Computed values

Pt substituting for Re in ReSTe [I-4m2] (1 in 8) was studied in r²SCAN, where its substitutional energy equals 1.1 eV.
Within r²SCAN, rhenium on the germanium site in Cr3Si-type V3Ge (on 1 of 8 sublattice sites) is found to have a substitutional energy of 0.3 eV.
a (001)-oriented Mg2Ir3Zn6 surface [C2/m, no. 12] (film thickness 9.5 Å) was studied in optB86b-vdW (remark: doubtful: it includes the strain energy of another functional's geometry), where its surface formation energy equals 1.6 J/m2.
Within HSE06, a neutral vacant aluminum site in Al2BAs3 [I-4m2, no. 119] (30 atoms per supercell) (remark: doubtful: a missing or small moment may come from starting with too little spin, or none) is found to have a calculated largest eigenvalue gap in the neighborhood of the Fermi level of 0.719 eV, a net magnetic moment of the simulation cell (spin only) of 0.250 μB and a maximum spin magnetic moment on a single atom of 0.057 μB.
Within PET-OMAD-S (machine-learned potential), Cd4Hg2S3Te3 [Cm, no. 8] is found to have an E_form of -0.3 eV/atom.
Within HSE06, the (0001) surface of TaCo3 [P63/mmc] (4.1 Å film) is found to have a density of states N(E) averaged over approximately EF ± 0.2 eV of 0.282 states/eV per atom, a spin polarization near EF of -11.85 % and a maximum spin magnetic moment on a single atom of 1.443 μB.
Within HSE06+D3(BJ), Se substituting for Si in orthorhombic SiS2 [Ibam] (1 in 12) (remark: doubtful: it includes the strain energy of another functional's geometry) is found to have a substitutional energy of 4.2 eV.
a (010)-oriented Nb5Te surface [Cmmm, no. 65] (film thickness 13.7 Å) was studied in PBEsol, where its surface formation energy equals 2.9 J/m2.
P substituting for S (next to 1 Mn and 2 Ni) in a sheet of MnNiS4 (1 in 24) was studied in r2SCAN+rVV10, where its net magnetic moment of the simulation cell (spin only) equals 19 μB and its maximum spin magnetic moment on a single atom equals 3.076 μB.
Ag25Ge2 [Immm, no. 71] (dopants close together) was studied in GFN1-xTB (tight binding) (remark: doubtful: the run may have ended in a false, metastable or unconverged electronic or spin state), where its E_int of the pair (< 0 for attraction) equals -5.926 eV.
A neutral calcium interstitial in Ca2Ag [Pnma, no. 62] (Ca-rich limit, 24-atom supercell) was studied in LDA (remark: doubtful: it includes the strain energy of another functional's geometry), where its E_form equals 1.1 eV.
Mn substituting for Si in ZnSiO3 [Ibam] (1 in 8) was studied in AM05, where its net magnetic moment of the simulation cell (spin only) equals 3 μB and its maximum spin magnetic moment on a single atom equals 2.506 μB.
Within optPBE-vdW, a sheet of Bi2Sb4S4Te5 [Cm] (1 layer) (remark: doubtful: it includes the strain energy of another functional's geometry) is found to have an E_form of -0.2 eV/atom.
Germanium on the antimony site in La3Co3Sb [P63/m, no. 176] (on 1 of 4 sublattice sites) was studied in HSE12s (remark: doubtful: the cell isn't fully relaxed), where its density of states N(E) averaged over approximately EF ± 0.4 eV equals 0.604 states/eV per atom, its spin polarization near EF equals 3.20 %, its net magnetic moment of the simulation cell (spin only) equals 17.43 μB and its maximum spin magnetic moment on a single atom equals 2.399 μB.
Within PBEsol, a neutral calcium interstitial in ordered Ba0.75Ca0.25 [Fm-3m, no. 225] (Ba-rich limit, 32-atom supercell) is found to have an E_form of 1.2 eV.
Within r²SCAN, SrCuCl4 [I4/mcm] is found to have a net spin moment of 0.2 μ_B/atom.
Gallium on the silicon site in Hf5Si3 [P63/mcm, no. 193] (on 1 of 12 sublattice sites) was studied in SCAN, where its density of states N(E) averaged over approximately EF ± 0.4 eV equals 0.451 states/eV per atom.
Within HSE06, Ge substituting for Sn (site 1 of 3) in Sn3Si11C2 [P3m1] (1 in 9) is found to have a density of states N(E) averaged over approximately EF ± 0.4 eV of 0.053 states/eV per atom.
Hf2Cu3Ga [Fmmm, no. 69] was studied in PBEsol, where its density of states N(E) averaged over approximately EF ± 0.4 eV equals 0.651 states/eV per atom.
Within PBEsol, platinum on the zinc site in chalcopyrite ZnSiP2 [I-42d, no. 122] (with 25% platinum) is found to have a unit-cell edge length a of 5.369 Å, a c of 10.38 Å, a mean dopant-site bond length (CN = 4) of 2.308 Å and a lattice volume change on a per-atom basis of -0.308 %.
LaIn3Bi2 [C2/c, no. 15] was studied in r²SCAN, where its density of states N(E) averaged over approximately EF ± 0.4 eV equals 0.507 states/eV per atom.
Within optB86b-vdW, UCu2Ge2 [I4/mmm, no. 139] is found to have a calculated energy gap of 0.0 eV. When it is measured, the band gap is 0 eV (ThCr2Si2 type, a metal, no gap).
a (10-10)-oriented PtPd2Te6 surface [R-3, no. 148] (film thickness 8.1 Å) was studied in PBEsol, where its vacuum work function equals 4.8 eV.
Within HSE06, ScInO3 [R3, no. 146] is found to have a calculated largest eigenvalue gap in the neighborhood of the Fermi level of 4.667 eV and a calculated highest occupied to lowest unoccupied eigenvalue gap of 4.667 eV.
Copper on the zinc site (site 4 of 4) in Hg3Zn4Te7 [Cm, no. 8] (on 1 of 12 sublattice sites) was studied in vdW-DF2 (remark: doubtful: it includes the strain energy of another functional's geometry), where its substitutional energy equals 1.0 eV.
Within Stillinger-Weber (force field), ordered CdS0.6Te0.4 [Imm2, no. 44] is found to have a K0 of 52 GPa.
Cobalt on the hafnium site (10-fold site) in Hf3Te2 [I4/mmm, no. 139] (on 1 of 15 sublattice sites) was studied in HSE06, where its density of states N(E) averaged over approximately EF ± 0.4 eV equals 0.340 states/eV per atom, its spin polarization near EF equals 2.38 %, its net magnetic moment of the simulation cell (spin only) equals 2.201 μB and its maximum spin magnetic moment on a single atom equals 2.046 μB.
Within r²SCAN, the (100) surface of Sn5SSe4 [I4/mmm] (8.4 Å film) is found to have an electron affinity of 3.8 eV.
Antimony on the silicon site in CdSiP2 chalcopyrite (on 1 of 8 sublattice sites) was studied in HSE06, where its calculated largest eigenvalue gap in the neighborhood of the Fermi level equals 1.519 eV and its calculated highest occupied to lowest unoccupied eigenvalue gap equals 0.000 eV. In experiments on undoped CdSiP2 (chalcopyrite, I-42d), the band gap is 2.2 eV (0 K).
A neutral gold-on-sulfur antisite (3-fold site) in V2AuS4 [Imm2, no. 44] (35-atom host supercell, chemical potentials taken from the elemental phases) was studied in HSE06 (remark: doubtful: it includes the strain energy of another functional's geometry), where its E_form equals 2.0 eV.
Within MS-PBEl, nickel on the gold site in delta-AuSn [P63/mmc, no. 194] (on 1 of 16 sublattice sites) (remark: doubtful: it includes the strain energy of another functional's geometry) is found to have a substitutional energy of 0.0 eV.
Within r2SCAN+rVV10, a two-dimensional crystal of SbSe2 [R-3m, no. 166] (1-layer) (remark: doubtful: it includes the strain energy of another functional's geometry) is found to have an E_form of -0.1 eV/atom.